Calculated properties

| Formula | Symmetry | Functional | Remark | Result |
|---|---|---|---|---|
| Au2BaSn2 | I4/mmm | HSE | without LO-TO splitting | highest phonon wavenumber at q = 0 (without LO–TO splitting) 135 cm-1 |
| Bi2Pd | I4/mmm | HSE | - | electronic DOS in a window of about ±0.2 eV centered on the Fermi energy 0.352 states/eV per atom; avg. Fermi velocity v_F 10.33 10⁵ m/s |
| Hf3S6TaTe2 | C2/m | r2SCAN+rVV10 | - | electronic DOS in a window of about ±0.4 eV centered on the Fermi energy 0.348 states/eV per atom |
| As4GaIn4P | Imm2 | LDA | - | ΔE_f -0.22 eV/atom |